Computed values

crystal	system	theory	enthalpy of mixing from the two-dimensional end members WMoTe4 and WMoSe4 of the same structure type [meV per atom]
ordered W0.5Mo0.5TeSe	ultrathin sheet	PET-MAD-S 1.6 (machine-learned potential)	13.77